Calculated properties

Compound  Case  Method  Remark  BE(Zn 2p3/2) relative to E_vac of the surface prior to adsorption (single-line experimental calibration) [eV]
hydroxylated wurtzite ZnO(0001) with a bridging OH density of 5.6 × 10¹⁴ cm⁻²  surface Zn atom (bonded to 4 O; 1.3 Å below the adsorbate-free surface's top heavy atom) beside the adsorbed product of the step O-H* + GaCl3 → O-GaCl2* + HCl, coverage 0.92 per nm²  PBEsol ΔSCF on r2SCAN+rVV10 geometries  its lab check passed, but had no case like this; the slab has an unscreened polarization field; the slab's own field lowers the top's lines by roughly 0.2 eV against the substrate's; its calibration, in a metal, may not carry over; the product may have lower forms  1024.68